First-principles data

According to DFT-HSE06, Au(Ag) in PtAgCu6 (space group No. 123) (1 out of 4) has a density of states N(E) averaged over approximately E_F ± 0.4 eV of 0.182 states/eV per atom.
At the DFT-r2SCAN level, Pt(Ru) in RuSn2 (space group No. 140) (1 out of 8) shows a density of states N(E) averaged over approximately E_F ± 0.4 eV of 0.534 states/eV per atom.
According to DFT-PBEsol, O(i)^× in Zr5In3 (space group No. 193) (calculated in a cell of 32 atoms) has a density of states N(E) averaged over approximately E_F ± 0.4 eV of 0.957 states/eV per atom.
At the rVV10 level, V(Se)^× (site 3 of 4) in HfPt2S2Se4 (space group No. 156) (calculated in a cell of 36 atoms) shows a density of states N(E) averaged over approximately E_F ± 0.4 eV of 0.238 states/eV per atom.